B3LYP gives a Co-on-Fe substitution in Ca2FeLaO6 (R-3, no. 148) (sublattice concentration 1/4) (remark: not the ground state) a calculated ε(lowest unoccupied) − ε(highest occupied) of 1.995 eV, a total spin magnetic moment of the cell of 11 Bohr magnetons and a highest spin moment of any atom of 2.710 Bohr magnetons.

DFT-LDA predicts that Ni3Pt13 (Amm2, no. 38) has a near-Fermi-level density of states (DOS, window half-width ≈ 0.4 eV) of 1.533 states/eV per atom, a spin polarization near E_F of -20.23 % and a highest spin moment of any atom of 0.782 Bohr magnetons.

DFT (PBEsol) predicts that a thin film exposing the (11-20) face of AsSc2Se (~10 Å thick ({110} of the parent cubic lattice), outermost Sc replaced by Sm) has a net magnetic moment μ of 1.2 μB/atom.

r2SCAN meta-GGA predicts that O12PbSnSr8 (R-3, no. 148) has a median of the optical transition energies of 8.701 eV and a mixing energy relative to Sr4SnO6 and Sr4PbO6 in the R-3c structure of 0.546 meV/atom.

WC gives the (110) surface of Y2Sc2AlN5 (C2/m) (12.1 Å film) a VBM depth below vacuum of 2.6 eV.

r2SCAN meta-GGA gives neutral interstitial C in InLa3O3 (C2/m, no. 12) (28-atom supercell) (remark: doubtful) a near-Fermi-level density of states (DOS, window half-width ≈ 0.4 eV) of 0.244 states/eV per atom.

r2SCAN meta-GGA gives a Ge-on-Al substitution (site 5 of 5) in Ag3Al5 (P4mm, no. 99) (sublattice concentration 1/20) a lattice parameter a of 2.862 Å, a unit cell dimension c of 16.00 Å, a mean distance between the dopant and its 12 nearest neighbours of 2.879 Å and a change in average atomic volume of 0.552 %.

DFT (PBEsol) predicts that NiSiTa (Pnma, no. 62) has a near-Fermi-level density of states (DOS, window half-width ≈ 0.4 eV) of 0.563 states/eV per atom.

HSE06 hybrid DFT gives Sb substituting for Sn in ScFe2SnO6 (R3) (1 in 4) (remark: doubtful: the cells may be in different spin or electronic states, so their differences needn't come from the stated change) a total spin magnetic moment of the cell of 3 Bohr magnetons.

DFT (PBEsol) predicts that the (10-10) surface of MoVC2 (P-3m1) (12.4 Å film) has a surface energy σ of 2.2 J/m^2.

r2SCAN meta-GGA gives the (11-20) surface of PtAuAg2 (P-6m2) (5.6 Å film) a surface energy σ of 1.3 J/m^2.

r2SCAN+rVV10 gives a neutral Mn vacancy (site 2 of 2) in Mn (P63/mmc) (36-atom cell) a near-Fermi-level density of states (DOS, window half-width ≈ 0.4 eV) of 1.286 states/eV per atom.

r2SCAN meta-GGA gives the (110) surface of Y3Zn2Ga (P4/mmm) (7.5 Å film) a near-Fermi-level density of states (DOS, window half-width ≈ 0.2 eV) of 0.737 states/eV per atom.

HSE06 hybrid DFT predicts that BiBrClO8Sb4Y (I4mm, no. 107) has a CBM effective mass of 0.28 m0.

r2SCAN meta-GGA predicts that the neutral Pd vacancy in GaNiPdTi (F-43m, no. 216) (32-atom supercell) has a near-Fermi-level density of states (DOS, window half-width ≈ 0.4 eV) of 0.738 states/eV per atom.

SevenNet-0 (machine-learned potential) gives AlCoMnPt (F-43m, no. 216) a v_L (polycrystal) of 4.458 km s⁻¹, a transverse sound velocity v_t of the polycrystalline aggregate of 1.317 km s⁻¹ and a Debye temperature Θ_D from the average sound velocity of 187.9 K.